With MACE-MPA-0 (machine-learned potential), we obtain for a neutral P-on-In antisite (site 4 of 4) in In4Al3P4As3 in P1 (28-atom cell, from the pure elements) an energy of formation of 1.94 eV.

With HSE06 hybrid DFT, we obtain for an Al atom occupying a Hg lattice site (site 1 of 3) in Hg5O4Br2 in Ibam (1 of 20 replaced) a calculated widest band gap in the vicinity of the Fermi level of 0.891 eV and a calculated highest occupied to lowest unoccupied eigenvalue gap of 0.000 eV.

With HSE06@PBE, we obtain for a (11-20)-oriented HgZn2Te3 surface in P3m1 (4.4 Å thick) an ionization energy of 5.76 eV.

With TPSS, we obtain for a sheet of HfZr2TiS8 in P2 (2 layers) an electron affinity of 5.52 eV.

With DFT (PBEsol), we obtain for SrSc4Ni5 in P4/mmm a formation energy of -0.36 eV per atom.

Calculations on a (100)-oriented SrRuFeGe2 surface in I-4m2 (4.1 Å thick) with r2SCAN meta-GGA yield a WF of 3.75 eV.

With r2SCAN meta-GGA, we obtain for V substituting for Ta in TaCo2Al in Fm-3m (1 in 8) a unit-cell parameter a of 5.898 Å, an average distance from the dopant site to its 8 nearest neighbors of 2.513 Å and an atomic volume change ΔΩ/Ω_0 of -1.179 %.

Calculations on a (10-10) slab of Ta2Co3Sn (around 13 Å in thickness, indices relative to the ordered structure's axes, outermost Co exchanged for Ni) with DFT (PBEsol) yield a D(E) averaged from about 0.2 eV below to about 0.2 eV above E_F of 1.243 states/eV per atom.

Calculations on a neutral Te vacancy in La3Bi2Te in P-3m1 (24-atom cell) with DFT-LDA yield a D(E) averaged from about 0.4 eV below to about 0.4 eV above E_F of 0.571 states/eV per atom.

With r2SCAN+D3(BJ), we obtain for Ag2CuSnSe4 in I-42m a D(E) averaged from about 0.2 eV below to about 0.2 eV above E_F of 0.530 states/eV per atom.

Calculations on neutral interstitial H in Mg4Pt2Ag in R-3m (28-site supercell, all Δμ = 0 relative to the elemental phases) with r2SCAN meta-GGA yield an energy of formation of -0.04 eV.

Calculations on La3Rh9B2Sb in P-3m1 with PBEsol+DMFT yield a largest long-lived d-shell local moment in the paramagnetic state of 0.151 μB and a largest equal-time local magnetic moment of any d shell of 1.231 μB.

With HSE06 hybrid DFT, we obtain for Au2HgSiSTeSe2 in Cm (remark: doubtful: it includes the strain energy of another functional's geometry) a mixing energy relative to Au2HgSiSSe3 and Au2HgSiSTe3 in the Cm structure of 5.692 meV per atom.

Calculations on the (001) surface of Zr2RhAu6 in C2/m (12.5 Å film) with HSE06 hybrid DFT yield a calculated bandgap energy of 0.00 eV.

With PET-OMat-S (machine-learned potential), we obtain for AsP3 in R3 a B_0 of 38 GPa.

Calculations on Sc4SiGe3O14 in P1 with r2SCAN meta-GGA yield an atomic volume of 12.1 A^3/atom.